Computed values

| Formula | Symmetry | Method | Partial charge on hydrogen from Bader analysis [e] |
|---|---|---|---|
| Sr2FeH6 | Fm-3m | DFT (r2SCAN) | -0.56 |
| Pd2NaH4 | I41/a | DFT (r2SCAN) | -0.25 |
| GaCsH4 | Pnma | DFT (r2SCAN) | -0.48 |
| RuBaH8 | I-4m2 | DFT (r2SCAN) | -0.26 |
| FeSrH8 | Ccce | DFT (r2SCAN) | -0.26 |
| AuRb3H5 | I4/mcm | DFT (r2SCAN) | -0.40 |
| FeLi2H7 | Fmm2 | DFT (r2SCAN) | -0.34 |
| RhLi3H6 | P21/c | DFT (r2SCAN) | -0.47 |